MnCoSn4 [I422] (+2.25% biaxial strain in the (110) plane) was studied in MACE-MPA-0 (machine-learned potential), where its energy relative to the unstrained cell equals 9.001 meV/atom and its mean in-plane stress, positive in tension equals 3.118 GPa. In2AlAs2Sb [Imm2, #44] (uniaxial [001] strain of -1%) was studied in DFT-PBEsol, where its energy relative to the unstrained cell equals 0.402 meV/atom and its uniaxial stress, positive in tension equals -0.453 GPa. wurtzite SiGe [P6_3mc, #186] (+2.4% [11-20] uniaxial strain, lateral dimensions fixed) was studied in PET-OMAD-S (machine-learned potential), where its energy relative to the unstrained cell equals 4.965 meV/atom and its uniaxial stress, positive in tension equals 3.109 GPa. BaPbZr2O6 [Amm2, #38] (+1.2% (001) biaxial strain) was studied in PET-OMat-S (machine-learned potential), where its energy relative to the unstrained cell equals 3.453 meV/atom and its mean in-plane stress, positive in tension equals 3.091 GPa. Within PET-OMAD-S (machine-learned potential), CaPd2Ge2 [I4/mmm] (+3% biaxial strain in the (001) plane, other dimensions held) is found to have an energy relative to the unstrained cell of 17.28 meV/atom and a mean in-plane stress, positive in tension of 4.587 GPa. Within DFT-PBE, wurtzite cadmium(II) sulfide [P6_3mc, #186] (+1.5% biaxial strain in (0001), no Poisson relaxation) is found to have an energy relative to the unstrained cell of 4.348 meV/atom and a mean in-plane stress, positive in tension of 1.722 GPa. Within CHGNet 0.3.0 (machine-learned potential), hexagonal iron germanide (+2.4% shear deformation between [0001] and [1-100]) is found to have an energy relative to the unstrained cell of 0.050 meV/atom and a shear stress of 0.013 GPa. Within PBE+D3(BJ), HfPtS4 [P2/m] (-1.2% biaxial strain in the (100) plane) is found to have an energy relative to the unstrained cell of 2.803 meV/atom and a mean in-plane stress, positive in tension of -1.842 GPa.